Simulation summary

Ca4Ag2Zn (R-3m) was studied in r²SCAN, where its hyperbolic bandwidth equals 0.00 eV and its mean imaginary dielectric constant ε₂ due to interband transitions at wavelengths of 800 to 2500 nm equals 40.
MgSc2Se3 (Immm) was studied in r²SCAN, where its perceptual lightness L* equals 41, its CIELAB a* (+ red, − green) equals 42, its b* (CIELAB color) equals 1 and its chroma C* equals 42.
Within r²SCAN, LaMgTl (P-62m) is found to have a Drude plasma energy ħΩ_p of 0.73 eV, a square root of the mean-square Fermi velocity of 2.97 ×10⁵ m/s, an electrical resistivity times electron MFP of 298 ×10⁻¹⁶ Ω m², a smallest intraband plasma frequency of 0.52 eV, a Drude plasma energy (maximum over directions) of 1.02 eV and a product of bulk resistivity and mean free path (ρ0λ) along the optimal axis of 167 ×10⁻¹⁶ Ω m².
Within r2SCAN+SOC, Nb2WFe (P4/mmm) is found to have a magnetocrystalline anisotropy K of 1.15 MJ/m³, a magnetic anisotropy energy (MAE) of 0.46 meV per magnetic atom, a μ₀H_K of 13 T, a dimensionless magnetic hardness (κ) of 5.42, a theoretical maximum energy product of 10 kJ/m³ and a spin magnetisation of 0.22 T.